DFT results

Crystal, Case, Functional, Remark, Average segregation energy per antisite atom relative to a substitutional site in bulk Al3Sc (negative if bound) [eV]
Sc substituting for Al at the asymmetric 35.4° grain boundary (1 -4 1)/(-11 -4 5) (Σ27) in L12 Al3Sc, "antisite coverage 1.88 atoms/nm², most stable arrangement identified", PBEsol, not checked against measurements, -1.26